Calculated properties

HSE06 gives the (101) face of tetragonal Al3NbPd2 [P4/mmm, No. 123] (11.3-Å-thick slab) (remark: doubtful: it includes the strain energy of another functional's geometry) a surface energy per unit area of 1.90 J m⁻². HSE06 predicts that a (100)-cut slab of GeLaTa (about 8 Å thick, orientation given in the ordered crystal's axes, with cerium in place of the outermost lanthanum) has a total magnetic moment per atom of 0.23 μB/atom. HSE06 gives orthorhombic BaMg2MnSe4 [Cmcm, No. 63] a calculated largest Eg near the Fermi energy of 2.561 eV, a calculated E_gap (HOMO-LUMO) of 2.561 eV and a largest local magnetic moment (spin contribution) of 4.382 μB. r2SCAN+SOC predicts that tetragonal ordered Hf0.5Ti0.5CuGe2 [P4mm, No. 99] has an average DOS within approximately ±0.4 eV of the Fermi level of 0.391 states/eV per atom. HSE06 gives a neutral gallium interstitial (Ga(i)) in monoclinic AlAs6Ga2In3 [Pm, No. 6] (pure-element reservoirs, 24-atom supercell) (remark: doubtful: it includes the strain energy of another functional's geometry) an E_form of 2.84 eV. r2SCAN+D3(BJ)-ATM gives the (11-20) face of rhombohedral ClF2K [R-3m, No. 166] (10.8-Å-thick slab) a calculated minimum direct energy gap of 3.655 eV. optB88-vdW gives an atomically thin sheet of monoclinic F8Ge2Sn [C2/m, No. 12] (1-layer-thick film) a calculated band gap Eg of 3.68 eV. r2SCAN predicts that oxygen replacing nitrogen (O(N)) (site 1 of 3) in monoclinic BaHfN4W [P21/m, No. 11] (on 1 of 16 sublattice sites) has a lattice constant a of 5.764 angstrom, a cell length b of 5.876 angstrom, a c of 7.358 angstrom, an average nearest-neighbor distance at the doped site of 1.847 angstrom and an atomic volume change ΔΩ/Ω0 of 0.163 %. r2SCAN+D3(BJ) gives the (001) face of tetragonal N3YZr2 [I4/mmm, No. 139] (20.9-Å-thick slab) a calculated band gap Eg of 0.00 eV. r2SCAN predicts that the neutral hydrogen interstitial (H(i)) in rhombohedral BaMgPdSr [R3m, No. 160] (pure-element reservoirs, 28-atom supercell) has an E_form of -0.56 eV. optB88-vdW predicts that sulfur replacing oxygen (S(O)) (next to 2 Mn and 1 W) in orthorhombic HfMn2O8W [Cmmm, No. 65] (on 1 of 16 sublattice sites) (remark: not the ground state) has a net μ_spin per cell of 16 μB and a largest local magnetic moment (spin contribution) of 3.551 μB. rev-vdW-DF2 gives a neutral rhodium-on-scandium antisite (Rh(Sc)) (site 1 of 2) in tetragonal GaRh4Sc2Zn [P4/mmm, No. 123] (pure-element reservoirs, 32-atom supercell) (remark: doubtful: it includes the strain energy of another functional's geometry) an E_form of 2.81 eV.